PET-MAD-S 1.6 (machine-learned potential) gives a Zn-on-Ga substitution (Zn_{Ga}) (next to 1 P and 3 Sb) in Al2 Ga4 P3 Sb3 (space group #6) (1/8 substitution) a substitutional energy of 0.36 eV. DFT (LDA) predicts that the (010) surface of Sc6NiZn5 (space group Cmmm) (6.9 Å film) (remark: doubtful: it includes the strain energy of another functional's geometry) has a surface energy σ of 1.79 J/m².